First-principles data

N,N'-dimethylacetamidinate (Me-amd) dissociation Al(Me-amd)(C$_{2}$H$_{5}$)$_{2}$* → Al(C$_{2}$H$_{5}$)$_{2}$* + Me-amd* on Al/Co-terminated CoAl(110), Me-amd: N,N'-dimethylacetamidinate | harmonic transition-state theory on RPBE//rev-vdW-DF2 (remark: the reactant is unbound in this method, so this means little) | decadic logarithm of the forward rate coefficient in s⁻¹ at 200 °C: 13.0 | decadic logarithm of the forward rate coefficient in s⁻¹ at 300 °C: 13.1 | decadic logarithm of the forward rate coefficient in s⁻¹ at 400 °C: 13.1
H loss from CHOH* to give COH* and H* on the Si-terminated (10$\bar{1}$1) facet of hexagonal-phase MoSi$_{2}$ | harmonic transition-state theory on rev-vdW-DF2 (remark: this method missed its lab check on barriers; the barrier may be too low, as DFT didn't follow the whole path) | decadic logarithm of the forward rate coefficient in s⁻¹ at 200 °C: 6.4 | decadic logarithm of the forward rate coefficient in s⁻¹ at 300 °C: 7.6 | decadic logarithm of the forward rate coefficient in s⁻¹ at 400 °C: 8.4 | log10 k$_{b}$ (s⁻¹ per site, unit coverages) at 300 °C: 7.7
SiI$_{2}$OC(CH$_{3}$)(CHC(CH$_{3}$)(O))_ad → acac_ad + SiI$_{2}$_ad on RhSi(011) (MnP prototype, Si termination, b < a < c), acac: acetylacetonate | harmonic transition-state theory on r2SCAN+rVV10//rev-vdW-DF2 (remark: the same calculation in rev-vdW-DF2 missed its lab check on barriers) | decadic logarithm of the forward rate coefficient in s⁻¹ at 200 °C: -2.1 | decadic logarithm of the forward rate coefficient in s⁻¹ at 300 °C: 0.8 | decadic logarithm of the forward rate coefficient in s⁻¹ at 400 °C: 2.8 | log10 k$_{b}$ (s⁻¹ per site, unit coverages) at 300 °C: 5.3
surface decomposition of SiClI$_{3}$* to SiClI$_{2}$* + I* on the Si termination of TiSi$_{2}$(111) in the C54 phase | harmonic transition-state theory on RPBE//rev-vdW-DF2 (remark: the reactant is unbound in this method, so this means little) | decadic logarithm of the forward rate coefficient in s⁻¹ at 200 °C: 9.7 | decadic logarithm of the forward rate coefficient in s⁻¹ at 300 °C: 10.3 | decadic logarithm of the forward rate coefficient in s⁻¹ at 400 °C: 10.7
SiF$_{4}$* dissociation to SiF$_{3}$* + F* on Si/Mo(321) with 16.2 Si atoms/nm², slab area 1.11 × 10⁻¹⁴ cm² per cell | harmonic transition-state theory on rev-vdW-DF2 (remark: this method missed its lab check on clean surfaces' barriers) | decadic logarithm of the forward rate coefficient in s⁻¹ at 200 °C: 0.0 | decadic logarithm of the forward rate coefficient in s⁻¹ at 300 °C: 2.0 | decadic logarithm of the forward rate coefficient in s⁻¹ at 400 °C: 3.5 | log10 γ at 300 °C, γ = reaction probability per gas-surface collision: -10.9
cyclo[CCCH$_{2}$CHCCCHCH]_ads → cyclo[CCCHCHCCCHCH]_ads + H_ads at the Al/Ir-terminated IrAl(110) surface | harmonic transition-state theory on r2SCAN+rVV10//rev-vdW-DF2 (remark: the same calculation in rev-vdW-DF2 missed its lab check on barriers) | decadic logarithm of the forward rate coefficient in s⁻¹ at 200 °C: 3.1 | decadic logarithm of the forward rate coefficient in s⁻¹ at 300 °C: 4.9 | decadic logarithm of the forward rate coefficient in s⁻¹ at 400 °C: 6.1 | log10 k$_{b}$ (s⁻¹ per site, unit coverages) at 300 °C: 1.7
the reaction CH3F* → CH3* + F* on Si-terminated IrSi(011) (axes b < a < c) | harmonic transition-state theory on r2SCAN+rVV10//rev-vdW-DF2 (remark: the same calculation in rev-vdW-DF2 missed its lab check on barriers; a structure isn't fully relaxed) | decadic logarithm of the forward rate coefficient in s⁻¹ at 200 °C: 9.0 | decadic logarithm of the forward rate coefficient in s⁻¹ at 300 °C: 9.6 | decadic logarithm of the forward rate coefficient in s⁻¹ at 400 °C: 10.1 | log10 k$_{b}$ (s⁻¹ per site, unit coverages) at 300 °C: -15.4 | log10 γ at 300 °C, γ = reaction probability per gas-surface collision: -1.4
the reaction TiNCl2* → TiCl2* + N* on N/Ti-terminated TiN(100) | harmonic transition-state theory on RPBE//rev-vdW-DF2 | decadic logarithm of the forward rate coefficient in s⁻¹ at 200 °C: -18.5 | decadic logarithm of the forward rate coefficient in s⁻¹ at 300 °C: -13.0 | decadic logarithm of the forward rate coefficient in s⁻¹ at 400 °C: -9.2 | log10 k$_{b}$ (s⁻¹ per site, unit coverages) at 300 °C: 11.3
cyclo[C(C(C)(CH$_{3}$))CCC(CH$_{2}$)CHCH](ads) → cyclo[C(C(C)(CH$_{3}$))CCC(CH)CHCH](ads) + H(ads) on Ru(0001) | harmonic transition-state theory on optB88-vdW//rev-vdW-DF2 (remark: the same calculation in rev-vdW-DF2 missed its lab check on barriers) | decadic logarithm of the forward rate coefficient in s⁻¹ at 200 °C: 4.8 | decadic logarithm of the forward rate coefficient in s⁻¹ at 300 °C: 6.2 | decadic logarithm of the forward rate coefficient in s⁻¹ at 400 °C: 7.3 | log10 k$_{b}$ (s⁻¹ per site, unit coverages) at 300 °C: 9.2
SiBr$_{3}$CH$_{3}$_ads → SiBr$_{2}$CH$_{3}$_ads + Br_ads on silicon-terminated Mo$_{3}$Si(110) | harmonic transition-state theory on optB88-vdW//rev-vdW-DF2 (remark: the same calculation in rev-vdW-DF2 missed its lab check on barriers; an adsorbed state has a lower form, perhaps behind a barrier; DFT didn't follow the whole path) | decadic logarithm of the forward rate coefficient in s⁻¹ at 200 °C: 10.2 | decadic logarithm of the forward rate coefficient in s⁻¹ at 300 °C: 10.6 | decadic logarithm of the forward rate coefficient in s⁻¹ at 400 °C: 10.8
the reaction SiCl3F* → SiCl2F* + Cl* on Ni/Si-terminated NiSi(111) | harmonic transition-state theory on optB88-vdW//rev-vdW-DF2 (remark: the same calculation in rev-vdW-DF2 missed its lab check on barriers) | decadic logarithm of the forward rate coefficient in s⁻¹ at 200 °C: 6.1 | decadic logarithm of the forward rate coefficient in s⁻¹ at 300 °C: 7.2 | decadic logarithm of the forward rate coefficient in s⁻¹ at 400 °C: 8.0 | log10 k$_{b}$ (s⁻¹ per site, unit coverages) at 300 °C: -5.1 | log10 γ at 300 °C, γ = reaction probability per gas-surface collision: -4.9
reaction CH$_{3}$CHCCCH$_{2}$* → CH$_{3}$CCCCH$_{2}$* + H* on Ru/Si-terminated CsCl-type RuSi(110) | harmonic transition-state theory on r2SCAN+rVV10//rev-vdW-DF2 (remark: the same calculation in rev-vdW-DF2 missed its lab check on barriers) | decadic logarithm of the forward rate coefficient in s⁻¹ at 200 °C: 1.3 | decadic logarithm of the forward rate coefficient in s⁻¹ at 300 °C: 3.4 | decadic logarithm of the forward rate coefficient in s⁻¹ at 400 °C: 4.9 | log10 k$_{b}$ (s⁻¹ per site, unit coverages) at 300 °C: 10.3 | log10 γ at 300 °C, γ = reaction probability per gas-surface collision: 0.0